Calculated properties

rutile (TiO₂), cobalt substituting for titanium (Co_Ti), charge -1, spin 2, about D2h symmetry, nucleus: Ti with 6 O at 1.90 to 1.99 Å, 2.93 Å from the atom with the most spin, mean of 2 alike by DD-PBE0 on HSE06 geometries (remark: hardly checked against measurements for such a metal; the ground state is unsure) -> isotropic HFCC of titanium-47 0.41 MHz, axial component of the ⁴⁷Ti hyperfine tensor, (A∥ − a_iso)/2 -0.15 MHz
rock-salt MgO, titanium–hydrogen defect pair (Ti_Mg–Hᵢ), charge -1, spin 1, about C3v symmetry, nucleus: Ti with 1 H at 1.69 Å and 6 O at 2.23 to 2.25 Å, part of the defect and with the most spin by r2SCAN on HSE06 geometries (remark: transition-metal guests' couplings missed their lab check; much of the isotropic part may be the PAW potential's error; the orbital term is left out, and may be large; in a test radical the isotropic part was over 25% off the all-electron value) -> isotropic HFCC of titanium-47 20.8 MHz
tetragonal SrTiO₃ (I4/mcm), osmium substituting for titanium (Os_Ti), charge -1, spin 1/2, about C4h symmetry, nucleus: Ti with 6 O at 1.85 to 2.02 Å, 3.87 Å from the atom with the most spin, mean of 2 alike by DD-PBE0 on HSE06 geometries (remark: hardly checked against measurements for such a metal; some of the distortion may be the host's own) -> isotropic HFCC of titanium-47 -0.60 MHz, axial component of the ⁴⁷Ti hyperfine tensor, (A∥ − a_iso)/2 0.17 MHz